First-principles data

compound, space group, theory, energy separation ΔE to the next valence band [eV]
Nd2O13Te2W2, P-1, r2SCAN meta-GGA, 0.08